DFT results

Task: estimate the r2SCAN+rVV10 result for the etch step (*O)2SiF2 + HF(g) + NH3(g) → (*O)SiF3 + *OH + NH3(g) (HF breaking the Si-O back bond, with NH3 as the proton's relay) on hydroxylated α-quartz SiO$_2$(0001) with 9.7 geminal silanols per nm² (1.44 nm² cell) (remark: the saddle covers only a later part of the step).
Answer: r(Si-F) at the TS, bond formed 1.63 Å, r(N-H) at the TS, bond formed 1.02 Å, r(O-H) at the TS, bond formed 1.14 Å, r(F-H) at the TS, bond broken 2.61 Å, r(N-H) at the TS, bond broken 1.42 Å and r(Si-O) at the TS, bond broken 1.98 Å